Simulation summary

r²SCAN+rVV10 run on SbTe₃ (P4/mmm, No. 123) finished: volume = 31 Å³/atom